Relaxed structures from a DFT study of P on Ge's site in Ge4SeS3 (P-1)

They can include metastable forms and reference structures, such as a clean host or a free molecule. Learned potentials proposed many of the starting structures, and made any amorphous part.

A periodic cell (Ge31PS24Se8, charge +1), relaxed in r2SCAN+rVV10 with forces of up to 0.14 eV/Å left:
64
Lattice="2.3529 -11.3034 -0.0003 -11.5463 -0.0593 -0.0006 -3.515 2.8268 -10.6645" pbc="T T T"
Ge -4.591 -4.526 -9.523
Ge -2.333 -1.711 -9.532
Ge -1.075 -7.461 -9.396
Ge -6.823 -7.433 -9.402
Ge -8.021 -1.757 -9.443
Ge -5.719 1.024 -9.377
Ge -10.242 -4.637 -9.326
Ge -11.45 0.986 -9.333
S -9.192 -7.895 -9.056
S -3.436 -7.857 -9.077
S -12.718 -5.022 -9.067
S -10.392 -2.236 -9.081
S -4.686 -2.139 -9.087
S -8.106 0.656 -9.067
S -6.921 -5.005 -9.048
S -13.859 0.611 -9.037
S -3.83 -4.981 -7.1
S -9.756 -5.044 -6.978
P -1.734 -4.564 -7.025
Se -1.76 -2.25 -6.992
S -10.933 0.565 -6.979
S -5.196 0.677 -6.998
Se -6.295 -7.776 -6.912
Se -0.559 -7.769 -6.905
Se -7.566 -2.129 -6.936
Ge -9.581 -7.457 -6.697
Ge -3.759 -7.468 -6.704
Ge -7.399 -4.644 -6.667
Ge -10.723 -1.844 -6.706
Ge -5.064 -1.72 -6.683
Ge -8.548 0.975 -6.68
Ge -2.824 1.017 -6.677
Ge -9.909 -9.553 -3.96
Ge -4.145 -9.514 -3.96
Ge -7.695 -6.786 -3.947
Ge -1.934 -6.749 -3.933
Ge -11.094 -3.877 -3.944
Ge -5.32 -3.852 -3.927
Ge -8.863 -1.131 -3.946
Ge -3.103 -1.105 -3.913
Se -10.966 -6.412 -3.753
S -7.537 -9.19 -3.666
S -1.768 -9.152 -3.667
Se -5.188 -6.375 -3.73
S -8.718 -3.538 -3.659
Se -12.134 -0.775 -3.731
Se -6.351 -0.733 -3.737
S -2.947 -3.504 -3.637
S -4.614 -9.178 -1.593
S 1.154 -9.139 -1.587
S -8.092 -6.353 -1.577
S -2.319 -6.316 -1.553
S -5.807 -3.52 -1.568
S -0.021 -3.485 -1.56
S -9.243 -0.704 -1.581
S -3.488 -0.661 -1.556
Ge -7.005 -9.584 -1.315
Ge -1.241 -9.543 -1.318
Ge -10.471 -6.778 -1.302
Ge -8.198 -3.928 -1.306
Ge -2.427 -3.884 -1.284
Ge -11.616 -1.123 -1.253
Ge -4.698 -6.766 -1.249
Ge -5.871 -1.097 -1.236

A periodic cell (Ge31PS24Se8, charge -1), relaxed in r2SCAN+rVV10:
64
Lattice="2.3529 -11.3034 -0.0003 -11.5463 -0.0593 -0.0006 -3.515 2.8268 -10.6645" pbc="T T T"
Ge -6.852 -7.458 -9.464
Ge -10.07 -4.771 -9.377
Ge -8.006 -1.806 -9.366
Ge -2.333 -1.739 -9.428
Ge -1.096 -7.371 -9.332
Ge -4.48 -4.594 -9.299
Ge -11.451 0.922 -9.288
Ge -5.753 1.093 -9.314
S -9.233 -7.934 -9.163
S -6.896 -5.028 -9.175
S -3.47 -7.761 -9.057
S -10.356 -2.376 -9.079
S -4.699 -2.131 -9.096
S -13.901 0.602 -9.067
S -8.14 0.614 -9.045
S -12.496 -4.947 -8.921
S -9.529 -5.226 -7.065
Se -6.394 -7.801 -6.965
S -4.189 -4.908 -7.005
S -11.031 0.647 -6.992
S -5.226 0.686 -6.985
Se -0.548 -7.768 -6.902
P -12.467 -4.295 -6.871
Se -7.536 -2.215 -6.905
Se -1.919 -2.136 -6.892
Ge -9.49 -7.613 -6.785
Ge -7.139 -4.772 -6.773
Ge -3.898 -7.216 -6.694
Ge -10.9 -2.373 -6.722
Ge -5.051 -1.74 -6.712
Ge -8.72 0.958 -6.687
Ge -2.838 1.018 -6.716
Ge -9.932 -9.549 -3.99
Ge -4.169 -9.503 -3.994
Ge -7.711 -6.772 -3.988
Ge -1.962 -6.708 -3.999
Ge -5.347 -3.851 -3.988
Ge -8.943 -1.11 -3.983
Ge -11.152 -3.874 -3.918
Ge -3.144 -1.08 -3.939
Se -10.98 -6.396 -3.786
Se -5.2 -6.378 -3.757
S -7.559 -9.176 -3.676
S -1.798 -9.115 -3.666
S -8.785 -3.519 -3.663
Se -12.17 -0.766 -3.721
Se -6.418 -0.726 -3.742
S -2.987 -3.473 -3.645
S -4.64 -9.168 -1.617
S 1.13 -9.118 -1.609
S -8.115 -6.356 -1.622
S -2.332 -6.297 -1.607
S -5.855 -3.508 -1.612
S -9.3 -0.69 -1.596
S -3.541 -0.632 -1.574
S -0.077 -3.463 -1.549
Ge -7.033 -9.572 -1.305
Ge -1.269 -9.507 -1.299
Ge -10.5 -6.757 -1.304
Ge -4.697 -6.752 -1.253
Ge -8.23 -3.932 -1.312
Ge -2.477 -3.882 -1.282
Ge -5.918 -1.089 -1.244
Ge -0.124 -1.034 -1.231

A periodic cell (Ge31PS24Se8, atomic moments summing to 0.5 μB), relaxed in r2SCAN+rVV10 with forces of up to 0.13 eV/Å left:
64
Lattice="2.3529 -11.3034 -0.0003 -11.5463 -0.0593 -0.0006 -3.515 2.8268 -10.6645" pbc="T T T"
Ge -2.348 -1.733 -9.553
Ge -6.871 -7.459 -9.438
Ge -1.112 -7.409 -9.381
Ge -7.967 -1.806 -9.404
Ge -11.492 0.964 -9.356
Ge -10.135 -4.697 -9.313
Ge -4.563 -4.608 -9.32
Ge -5.72 1.091 -9.343
S -9.241 -7.921 -9.085
S -3.476 -7.777 -9.054
S -6.975 -5.033 -9.125
S -10.327 -2.286 -9.088
S -4.682 -2.145 -9.111
S -8.094 0.616 -9.068
S -12.631 -4.99 -8.992
S -13.891 0.591 -9.045
S -9.692 -5.092 -6.988
S -4.239 -4.916 -6.992
Se -1.708 -2.237 -6.995
S -10.95 0.55 -7.009
S -5.219 0.687 -6.992
Se -6.39 -7.831 -6.941
Se -0.594 -7.76 -6.908
P -1.42 -4.516 -6.944
Se -7.486 -2.19 -6.912
Ge -9.601 -7.486 -6.71
Ge -3.908 -7.265 -6.682
Ge -7.255 -4.735 -6.726
Ge -10.739 -1.852 -6.732
Ge -4.998 -1.734 -6.722
Ge -8.573 0.956 -6.703
Ge -2.852 1.026 -6.679
Ge -9.939 -9.547 -3.96
Ge -4.164 -9.517 -3.976
Ge -7.71 -6.784 -3.964
Ge -1.965 -6.717 -3.966
Ge -11.102 -3.876 -3.982
Ge -5.321 -3.87 -3.982
Ge -8.879 -1.137 -3.957
Ge -3.12 -1.097 -3.934
Se -10.978 -6.405 -3.773
S -7.566 -9.189 -3.665
S -1.797 -9.124 -3.668
Se -5.197 -6.394 -3.746
S -8.73 -3.538 -3.659
S -2.953 -3.491 -3.656
Se -12.154 -0.767 -3.735
Se -6.373 -0.74 -3.734
S -4.638 -9.173 -1.603
S 1.121 -9.119 -1.589
S -8.114 -6.363 -1.596
S -2.33 -6.312 -1.581
S -5.81 -3.525 -1.605
S -0.039 -3.481 -1.577
S -9.269 -0.703 -1.588
S -3.512 -0.648 -1.571
Ge -7.027 -9.581 -1.307
Ge -1.274 -9.525 -1.302
Ge -10.503 -6.758 -1.296
Ge -8.19 -3.943 -1.309
Ge -2.441 -3.888 -1.292
Ge -4.703 -6.755 -1.246
Ge -11.642 -1.12 -1.248
Ge -5.883 -1.109 -1.236

A periodic cell (Ge31PS24Se8, charge +1), relaxed in r2SCAN+rVV10:
64
Lattice="2.3529 -11.3034 -0.0003 -11.5463 -0.0593 -0.0006 -3.515 2.8268 -10.6645" pbc="T T T"
Ge -6.87 -7.395 -9.504
Ge -8.004 -1.8 -9.45
Ge -2.29 -1.745 -9.486
Ge -10.224 -4.707 -9.355
Ge -4.574 -4.566 -9.387
Ge -11.445 0.994 -9.403
Ge -5.616 0.999 -9.359
S -9.223 -7.885 -9.103
P -1.186 -7.3 -9.114
S -6.962 -4.984 -9.08
S -10.396 -2.289 -9.112
S -4.667 -2.145 -9.095
S -13.849 0.612 -9.11
S -8.02 0.646 -9.104
S -3.282 -7.759 -8.977
S -12.726 -5.208 -8.995
S -10.893 0.573 -7.054
Se -6.344 -7.798 -6.999
S -9.761 -5.072 -7.002
S -4.081 -4.927 -6.976
Se -1.759 -2.122 -6.984
S -5.138 0.645 -7.007
Se -0.569 -7.777 -6.912
Se -7.542 -2.136 -6.939
Ge -9.55 -7.464 -6.732
Ge -7.39 -4.656 -6.689
Ge -10.771 -1.83 -6.744
Ge -5.03 -1.766 -6.702
Ge -2.761 0.945 -6.745
Ge -8.522 0.974 -6.74
Ge -1.732 -4.596 -6.567
Ge -3.918 -7.299 -6.546
Ge -9.888 -9.569 -3.99
Ge -4.149 -9.514 -3.964
Ge -7.705 -6.793 -3.964
Ge -11.083 -3.897 -3.966
Ge -5.333 -3.847 -3.967
Ge -8.857 -1.13 -3.972
Ge -3.076 -1.079 -3.962
Ge -1.939 -6.718 -3.914
Se -10.967 -6.427 -3.755
Se -5.192 -6.38 -3.756
Se -12.107 -0.788 -3.766
Se -6.342 -0.73 -3.756
S -7.517 -9.19 -3.686
S -1.775 -9.12 -3.684
S -8.71 -3.537 -3.673
S -2.949 -3.483 -3.673
S -4.625 -9.17 -1.595
S 1.167 -9.162 -1.627
S -8.083 -6.371 -1.598
S -2.317 -6.305 -1.556
S -5.794 -3.521 -1.597
S -0.02 -3.49 -1.6
S -9.241 -0.71 -1.609
S -3.472 -0.649 -1.599
Ge -7.029 -9.594 -1.322
Ge -1.22 -9.537 -1.345
Ge -10.455 -6.814 -1.282
Ge -4.695 -6.757 -1.256
Ge -8.187 -3.942 -1.316
Ge -2.411 -3.873 -1.315
Ge -11.624 -1.12 -1.264
Ge -5.85 -1.098 -1.262

A periodic cell (Ge31PS24Se8, charge -1), relaxed in r2SCAN+rVV10:
64
Lattice="2.3529 -11.3034 -0.0003 -11.5463 -0.0593 -0.0006 -3.515 2.8268 -10.6645" pbc="T T T"
Ge -8.082 -1.644 -9.464
Ge -6.861 -7.399 -9.441
Ge -10.498 -4.575 -9.422
Ge -4.51 -4.627 -9.338
Ge -13.641 -2.015 -9.337
Ge -11.285 0.931 -9.306
Ge -5.027 1.22 -9.299
P -1.363 -8.055 -9.205
S -9.208 -7.898 -9.124
S -6.946 -4.98 -9.111
S -12.816 -4.847 -9.097
S -4.549 -2.201 -9.098
S -10.462 -2.141 -9.075
S -8.176 0.677 -9.146
S -3.492 -7.714 -9.042
S -13.649 0.442 -9.011
S -9.842 -5.016 -7.076
Se -0.624 -7.891 -7.003
S -4.053 -4.954 -6.965
Se -7.523 -2.095 -6.977
S -4.954 0.628 -6.96
Se -6.375 -7.776 -6.949
S -10.876 0.633 -6.934
Ge -9.651 -7.402 -6.814
Ge -1.619 -4.678 -6.776
Ge -7.461 -4.623 -6.773
Se -1.757 -2.122 -6.816
Ge -4.975 -1.792 -6.759
Ge -8.469 0.977 -6.827
Ge -10.762 -1.781 -6.692
Ge -2.563 0.867 -6.663
Ge -3.909 -7.339 -6.642
Ge -9.926 -9.501 -3.967
Ge -7.72 -6.756 -3.973
Ge -11.104 -3.878 -4.007
Ge -5.34 -3.835 -3.986
Ge -8.845 -1.096 -3.991
Ge -3.122 -1.063 -3.958
Ge -4.173 -9.491 -3.947
Ge -1.978 -6.686 -3.919
Se -10.998 -6.399 -3.756
Se -12.145 -0.73 -3.774
S -7.554 -9.142 -3.651
S -1.806 -9.092 -3.658
Se -5.21 -6.365 -3.741
S -8.726 -3.502 -3.682
Se -6.348 -0.707 -3.717
S -2.976 -3.461 -3.647
S -4.661 -9.144 -1.577
S 1.144 -9.126 -1.599
S -8.11 -6.312 -1.601
S -2.346 -6.269 -1.557
S -5.812 -3.503 -1.61
S -0.032 -3.468 -1.645
S -9.272 -0.683 -1.622
S -3.468 -0.628 -1.594
Ge -7.059 -9.561 -1.268
Ge -1.24 -9.509 -1.311
Ge -8.213 -3.882 -1.315
Ge -2.432 -3.837 -1.279
Ge -11.633 -1.124 -1.324
Ge -10.476 -6.777 -1.238
Ge -4.721 -6.722 -1.209
Ge -5.829 -1.083 -1.193

A periodic cell (Ge31PS24Se8, atomic moments summing to 0.5 μB), relaxed in r2SCAN+rVV10:
64
Lattice="2.3529 -11.3034 -0.0003 -11.5463 -0.0593 -0.0006 -3.515 2.8268 -10.6645" pbc="T T T"
Ge -6.882 -7.38 -9.495
Ge -10.445 -4.576 -9.408
Ge -4.527 -4.633 -9.357
Ge -13.696 -1.925 -9.379
Ge -8.027 -1.77 -9.427
Ge -11.409 1.002 -9.366
Ge -5.624 0.985 -9.347
P -1.225 -7.696 -9.222
S -9.231 -7.859 -9.114
S -6.953 -4.978 -9.098
S -12.796 -4.797 -9.096
S -4.575 -2.222 -9.098
S -10.405 -2.146 -9.08
S -13.774 0.557 -9.1
S -8.027 0.647 -9.077
S -3.332 -7.884 -9.008
Se -6.344 -7.776 -6.988
Se -0.627 -7.802 -7.005
S -9.831 -5.009 -7.049
S -4.033 -4.966 -6.981
S -10.882 0.647 -6.997
S -5.079 0.589 -7.005
Se -7.513 -2.126 -6.939
Se -1.753 -2.045 -6.861
Ge -9.635 -7.391 -6.773
Ge -1.616 -4.601 -6.762
Ge -2.694 0.916 -6.758
Ge -7.451 -4.651 -6.735
Ge -10.76 -1.755 -6.699
Ge -4.977 -1.815 -6.731
Ge -8.509 1.01 -6.718
Ge -3.903 -7.319 -6.549
Ge -9.912 -9.533 -3.97
Ge -4.151 -9.5 -3.953
Ge -7.71 -6.768 -3.97
Ge -11.095 -3.878 -3.985
Ge -5.317 -3.84 -3.978
Ge -3.078 -1.078 -3.951
Ge -1.941 -6.704 -3.923
Ge -8.872 -1.101 -3.947
Se -10.972 -6.405 -3.752
Se -5.191 -6.372 -3.754
S -7.534 -9.159 -3.667
S -1.782 -9.113 -3.678
S -8.719 -3.503 -3.664
S -2.942 -3.482 -3.656
Se -12.122 -0.747 -3.727
Se -6.355 -0.714 -3.745
S -4.635 -9.149 -1.581
S 1.163 -9.144 -1.602
S -8.085 -6.33 -1.6
S -2.318 -6.299 -1.566
S -5.795 -3.5 -1.607
S -0.021 -3.495 -1.614
S -9.248 -0.682 -1.579
S -3.473 -0.644 -1.589
Ge -7.038 -9.556 -1.289
Ge -1.223 -9.526 -1.329
Ge -8.189 -3.904 -1.309
Ge -2.405 -3.871 -1.302
Ge -5.85 -1.081 -1.255
Ge -10.451 -6.793 -1.239
Ge -4.697 -6.734 -1.232
Ge -11.617 -1.144 -1.224

A periodic cell (Ge31PS24Se8, charge +1), relaxed in r2SCAN+rVV10:
64
Lattice="2.3529 -11.3034 -0.0003 -11.5463 -0.0593 -0.0006 -3.515 2.8268 -10.6645" pbc="T T T"
Ge -6.837 -7.42 -9.407
Ge -1.087 -7.415 -9.375
Ge -10.304 -4.644 -9.353
Ge -4.537 -4.621 -9.356
Ge -8.031 -1.765 -9.422
Ge -2.262 -1.767 -9.42
Ge -11.455 1.013 -9.356
Ge -5.693 1.066 -9.335
S -9.224 -7.87 -9.089
S -3.462 -7.824 -9.064
S -12.7 -5.062 -9.06
S -6.933 -5.005 -9.057
S -10.405 -2.218 -9.086
S -4.634 -2.186 -9.093
S -13.853 0.596 -9.098
S -8.084 0.659 -9.071
S -9.778 -5.043 -6.997
S -4.016 -4.995 -6.996
S -10.936 0.606 -6.997
S -5.158 0.642 -6.996
Se -6.373 -7.786 -6.908
Se -0.575 -7.788 -6.898
Se -7.534 -2.133 -6.927
Se -1.75 -2.13 -6.927
Ge -9.603 -7.443 -6.721
Ge -3.864 -7.396 -6.701
Ge -7.402 -4.661 -6.691
Ge -1.642 -4.653 -6.701
Ge -10.776 -1.804 -6.717
Ge -5.023 -1.768 -6.728
Ge -8.561 0.995 -6.705
Ge -2.781 0.992 -6.738
Ge -9.868 -9.624 -4.107
Ge -3.005 -1.137 -4.104
Ge -11.067 -3.892 -3.991
Ge -8.854 -1.137 -3.989
Ge -4.177 -9.514 -3.941
Ge -7.728 -6.762 -3.925
Ge -1.926 -6.695 -3.911
Ge -5.336 -3.835 -3.94
Se -10.967 -6.422 -3.739
Se -5.217 -6.358 -3.698
S -8.696 -3.535 -3.666
Se -12.07 -0.818 -3.749
Se -6.347 -0.718 -3.742
S -7.567 -9.171 -3.616
S -1.731 -9.172 -3.639
S -2.942 -3.493 -3.634
S 0.982 -9.21 -1.695
S -3.459 -0.495 -1.666
P -1.129 -9.643 -1.599
S -4.619 -9.163 -1.587
S -8.142 -6.352 -1.557
S -2.316 -6.313 -1.554
S -5.799 -3.461 -1.572
S 0.014 -3.526 -1.601
S -9.212 -0.721 -1.597
Ge -6.997 -9.616 -1.255
Ge -8.206 -3.905 -1.289
Ge -2.38 -3.889 -1.269
Ge -4.702 -6.74 -1.212
Ge 1.014 -6.669 -1.242
Ge -11.578 -1.169 -1.216
Ge -5.924 -1.039 -1.245

A periodic cell (Ge31PS24Se8, charge -1), relaxed in r2SCAN+rVV10:
64
Lattice="2.3529 -11.3034 -0.0003 -11.5463 -0.0593 -0.0006 -3.515 2.8268 -10.6645" pbc="T T T"
Ge -13.766 -1.838 -9.471
Ge -8.013 -1.755 -9.475
Ge -6.866 -7.401 -9.357
Ge -1.075 -7.437 -9.416
Ge -4.512 -4.64 -9.405
Ge -11.426 1.029 -9.413
Ge -5.677 1.046 -9.36
Ge -10.253 -4.676 -9.347
S -3.446 -7.843 -9.072
S -10.376 -2.238 -9.095
S -4.597 -2.212 -9.111
S -13.814 0.585 -9.105
S -8.059 0.656 -9.071
S -9.226 -7.851 -9.037
S -12.648 -5.077 -9.05
S -6.922 -4.999 -9.037
S -9.756 -5.043 -6.976
S -3.966 -5.01 -7.032
Se -7.5 -2.131 -6.951
S -10.917 0.591 -7.039
S -5.115 0.619 -7.019
Se -6.342 -7.793 -6.903
Se -0.571 -7.813 -6.899
Se -1.719 -2.145 -6.946
Ge -9.617 -7.452 -6.66
Ge -3.823 -7.409 -6.706
Ge -1.605 -4.662 -6.685
Ge -7.379 -4.645 -6.67
Ge -10.753 -1.803 -6.722
Ge -4.985 -1.787 -6.737
Ge -8.551 0.973 -6.711
Ge -2.737 0.965 -6.739
Ge -4.346 -9.419 -4.021
Ge -7.675 -6.75 -3.988
Ge -3.005 -1.124 -4.018
Ge -9.923 -9.544 -3.888
Ge -1.878 -6.777 -3.856
Ge -11.038 -3.941 -3.899
Ge -5.341 -3.771 -3.869
Ge -8.875 -1.114 -3.912
S -7.519 -9.17 -3.765
Se -5.156 -6.314 -3.827
Se -12.056 -0.803 -3.788
Se -6.381 -0.623 -3.763
Se -10.915 -6.482 -3.672
S -2.912 -3.499 -3.656
S -1.91 -9.252 -3.578
S -8.675 -3.515 -3.612
S -4.813 -9.019 -1.682
S 1.398 -9.228 -1.561
S -7.992 -6.394 -1.603
S -5.739 -3.57 -1.558
S 0.007 -3.517 -1.562
S -9.272 -0.625 -1.575
S -3.297 -0.631 -1.624
P -1.806 -9.937 -1.541
S -2.336 -6.321 -1.55
Ge -7.217 -9.474 -1.375
Ge -4.793 -6.616 -1.329
Ge -8.037 -3.959 -1.264
Ge -2.39 -3.897 -1.309
Ge -11.634 -1.121 -1.272
Ge -5.755 -0.455 -1.291
Ge -10.344 -6.975 -1.195

A periodic cell (Ge31PS24Se8, atomic moments summing to 0.6 μB), relaxed in r2SCAN+rVV10:
64
Lattice="2.3529 -11.3034 -0.0003 -11.5463 -0.0593 -0.0006 -3.515 2.8268 -10.6645" pbc="T T T"
Ge -6.859 -7.414 -9.449
Ge -1.076 -7.424 -9.409
Ge -4.511 -4.624 -9.391
Ge -8.019 -1.764 -9.435
Ge -2.234 -1.77 -9.44
Ge -11.457 1.025 -9.371
Ge -5.694 1.066 -9.353
Ge -10.266 -4.663 -9.344
S -9.23 -7.867 -9.069
S -3.452 -7.825 -9.077
S -6.918 -4.998 -9.077
S -10.385 -2.228 -9.082
S -4.609 -2.193 -9.11
S -13.843 0.591 -9.088
S -8.082 0.66 -9.081
S -12.656 -5.067 -9.043
S -9.748 -5.049 -6.985
S -3.986 -4.997 -7.017
S -10.932 0.604 -7.014
S -5.149 0.636 -7.01
Se -6.357 -7.779 -6.944
Se -0.569 -7.8 -6.898
Se -7.517 -2.133 -6.939
Se -1.736 -2.139 -6.919
Ge -9.598 -7.456 -6.689
Ge -3.847 -7.4 -6.711
Ge -7.373 -4.663 -6.706
Ge -1.618 -4.66 -6.681
Ge -10.764 -1.796 -6.713
Ge -5.008 -1.765 -6.743
Ge -8.566 1.003 -6.71
Ge -2.77 0.986 -6.727
Ge -3.006 -1.123 -4.12
Ge -7.648 -6.744 -3.987
Ge -5.293 -3.811 -3.959
Ge -8.918 -1.11 -3.957
Ge -9.862 -9.524 -3.892
Ge -4.28 -9.465 -3.933
Ge -1.863 -6.744 -3.895
Ge -11.073 -3.941 -3.93
Se -5.141 -6.327 -3.751
Se -12.096 -0.782 -3.75
S -7.456 -9.159 -3.738
Se -10.909 -6.469 -3.679
S -8.71 -3.511 -3.654
Se -6.424 -0.684 -3.75
S -1.804 -9.215 -3.609
S -2.915 -3.478 -3.633
S -3.555 -0.526 -1.671
P -1.452 -9.714 -1.57
S -4.673 -9.118 -1.598
S -8 -6.328 -1.6
S -2.286 -6.322 -1.553
S -5.784 -3.461 -1.596
S 0.015 -3.516 -1.568
S -9.309 -0.643 -1.59
S 1.467 -9.207 -1.546
Ge -7.136 -9.502 -1.351
Ge -8.169 -3.923 -1.305
Ge -2.364 -3.902 -1.265
Ge -5.93 -1.047 -1.267
Ge -10.339 -6.924 -1.19
Ge -4.688 -6.72 -1.25
Ge -11.654 -1.132 -1.241

A periodic cell (Ge31PS24Se8, atomic moments summing to 0.5 μB), relaxed in r2SCAN+rVV10 with forces of up to 0.14 eV/Å left:
64
Lattice="2.3529 -11.3034 -0.0003 -11.5463 -0.0593 -0.0006 -3.515 2.8268 -10.6645" pbc="T T T"
Ge -4.591 -4.526 -9.501
Ge -12.542 -7.61 -9.369
Ge -6.802 -7.426 -9.392
Ge -8.078 -1.774 -9.386
Ge -2.273 -1.738 -9.378
Ge -10.302 -4.622 -9.297
Ge -11.46 1.017 -9.346
Ge -5.672 0.977 -9.327
S -9.179 -7.866 -9.071
S -3.383 -7.906 -9.081
S -4.686 -2.15 -9.096
S -13.871 0.636 -9.091
S -12.74 -5.114 -9.015
S -6.925 -5.004 -9.039
S -10.463 -2.219 -9.038
S -8.087 0.643 -9.045
S -3.856 -5.02 -7.08
S -9.774 -5.049 -6.971
P -1.726 -4.832 -6.961
S -10.95 0.629 -6.986
S -5.14 0.609 -6.969
Se -6.291 -7.779 -6.911
Se -0.527 -7.835 -6.903
Se -7.587 -2.131 -6.895
Se -1.893 -2.028 -6.893
Ge -9.582 -7.474 -6.702
Ge -3.742 -7.446 -6.729
Ge -7.413 -4.642 -6.66
Ge -10.916 -1.785 -6.667
Ge -5.042 -1.796 -6.699
Ge -2.721 0.88 -6.702
Ge -8.566 0.987 -6.679
Ge -9.929 -9.545 -3.965
Ge -4.155 -9.525 -3.955
Ge -1.953 -6.747 -3.959
Ge -11.128 -3.881 -3.97
Ge -7.716 -6.774 -3.94
Ge -5.336 -3.86 -3.926
Ge -8.886 -1.132 -3.944
Ge -3.111 -1.11 -3.945
Se -10.988 -6.418 -3.754
S -7.554 -9.176 -3.656
S -1.783 -9.147 -3.656
Se -5.206 -6.384 -3.723
Se -12.146 -0.767 -3.723
Se -6.376 -0.743 -3.715
S -8.746 -3.533 -3.644
S -2.959 -3.509 -3.64
S -4.637 -9.176 -1.587
S 1.135 -9.136 -1.596
S -8.122 -6.35 -1.564
S -2.336 -6.324 -1.561
S -5.824 -3.523 -1.56
S -0.042 -3.498 -1.589
S -9.27 -0.699 -1.571
S -3.494 -0.668 -1.575
Ge -7.028 -9.582 -1.298
Ge -1.247 -9.551 -1.309
Ge 1.044 -6.714 -1.274
Ge -8.222 -3.927 -1.277
Ge -2.437 -3.891 -1.284
Ge -4.713 -6.763 -1.232
Ge -11.641 -1.14 -1.232
Ge -5.87 -1.1 -1.22

A periodic cell (Ge31PS24Se8, charge -1), relaxed in r2SCAN+rVV10:
64
Lattice="2.3529 -11.3034 -0.0003 -11.5463 -0.0593 -0.0006 -3.515 2.8268 -10.6645" pbc="T T T"
Ge -12.52 -7.535 -9.482
Ge -4.581 -4.517 -9.376
Ge -2.247 -1.742 -9.397
Ge -11.448 1.036 -9.396
Ge -6.755 -7.404 -9.345
Ge -8.046 -1.741 -9.346
Ge -5.633 1.021 -9.289
Ge -10.367 -4.612 -9.226
S -4.677 -2.079 -9.162
S -9.157 -7.838 -9.139
S -3.308 -7.847 -9.062
S -6.956 -4.96 -9.083
S -13.852 0.637 -9.15
S -10.439 -2.209 -9.019
S -8.061 0.681 -9.028
S -12.827 -5.139 -8.906
Se -0.418 -7.92 -7.014
S -4.171 -4.709 -7.027
S -5.09 0.629 -6.978
S -10.981 0.679 -7.031
Se -6.34 -7.719 -6.894
P -2.082 -5.184 -6.892
S -9.73 -5.065 -6.949
Se -7.524 -2.112 -6.891
Se -1.856 -2.036 -6.939
Ge -9.368 -7.489 -6.757
Ge -4.938 -1.824 -6.754
Ge -2.673 0.824 -6.752
Ge -3.036 -7.392 -6.698
Ge -7.367 -4.626 -6.711
Ge -10.951 -1.731 -6.667
Ge -8.608 1.111 -6.675
Ge -9.931 -9.523 -3.975
Ge -4.149 -9.494 -4.014
Ge -7.699 -6.762 -3.978
Ge -11.149 -3.862 -4.004
Ge -5.347 -3.84 -3.958
Ge -8.876 -1.107 -3.979
Ge -3.102 -1.093 -3.993
Ge -1.965 -6.743 -3.908
Se -11.015 -6.402 -3.776
S -7.549 -9.162 -3.681
S -1.768 -9.132 -3.667
Se -5.208 -6.365 -3.723
S -8.762 -3.512 -3.66
S -2.967 -3.488 -3.661
Se -12.137 -0.746 -3.739
Se -6.369 -0.715 -3.723
S -4.62 -9.156 -1.631
S 1.143 -9.115 -1.605
S -8.14 -6.328 -1.597
S -2.363 -6.29 -1.559
S -5.833 -3.496 -1.59
S -0.056 -3.475 -1.62
S -9.264 -0.679 -1.593
S -3.486 -0.646 -1.608
Ge -7.009 -9.559 -1.319
Ge -1.252 -9.535 -1.314
Ge 1.032 -6.687 -1.285
Ge -8.228 -3.905 -1.303
Ge -2.454 -3.852 -1.297
Ge -4.738 -6.752 -1.231
Ge -11.635 -1.122 -1.24
Ge -5.86 -1.071 -1.233

A periodic cell (Ge31PS24Se8, charge -1), relaxed in r2SCAN+rVV10:
64
Lattice="2.3529 -11.3034 -0.0003 -11.5463 -0.0593 -0.0006 -3.515 2.8268 -10.6645" pbc="T T T"
Ge -1.078 -7.466 -9.587
Ge -6.831 -7.424 -9.421
Ge -2.324 -1.745 -9.434
Ge -11.442 1.025 -9.412
Ge -10.227 -4.688 -9.25
Ge -4.607 -4.576 -9.291
Ge -8.028 -1.802 -9.342
Ge -5.614 1.034 -9.261
S -13.854 0.652 -9.155
S -9.212 -7.871 -9.141
S -7.04 -4.997 -9.147
S -4.724 -2.108 -9.149
S -3.374 -7.82 -9.049
S -10.424 -2.251 -9.049
S -8.019 0.628 -9.034
S -12.713 -5.142 -8.917
S -10.941 0.626 -7.059
Se -6.377 -7.773 -6.978
Se -0.431 -7.777 -7.028
S -9.716 -5.082 -6.978
S -4.413 -4.775 -6.981
P -1.398 -5.673 -6.875
Se -7.534 -2.189 -6.881
Se -1.903 -2.001 -6.93
S -5.04 0.581 -6.947
Ge -2.608 0.599 -6.75
Ge -9.446 -7.449 -6.747
Ge -3.529 -6.975 -6.702
Ge -7.222 -4.74 -6.733
Ge -10.929 -1.767 -6.717
Ge -5.011 -1.841 -6.747
Ge -8.573 1.071 -6.705
Ge -9.921 -9.51 -3.974
Ge -4.136 -9.491 -4.018
Ge -7.711 -6.762 -3.996
Ge -11.132 -3.874 -4.031
Ge -5.355 -3.846 -3.978
Ge -8.882 -1.122 -3.989
Ge -3.124 -1.085 -3.956
Ge -1.957 -6.751 -3.926
Se -10.996 -6.404 -3.779
Se -12.154 -0.737 -3.752
S -7.542 -9.171 -3.69
S -1.765 -9.132 -3.657
Se -5.218 -6.368 -3.738
S -8.756 -3.522 -3.659
S -2.979 -3.473 -3.666
Se -6.376 -0.713 -3.733
S -4.623 -9.159 -1.637
S 1.158 -9.111 -1.584
S -8.14 -6.337 -1.605
S -2.355 -6.288 -1.582
S -5.84 -3.501 -1.599
S -0.063 -3.474 -1.631
S -9.276 -0.686 -1.612
S -3.496 -0.648 -1.598
Ge -7.006 -9.562 -1.328
Ge -1.248 -9.529 -1.28
Ge 1.031 -6.684 -1.29
Ge -8.224 -3.918 -1.302
Ge -2.458 -3.862 -1.304
Ge -11.647 -1.128 -1.268
Ge -4.729 -6.743 -1.24
Ge -5.878 -1.081 -1.237
